First-principles data

1. IrSbTe in No. 31: AM05 volume per atom 22.7 Å^3/atom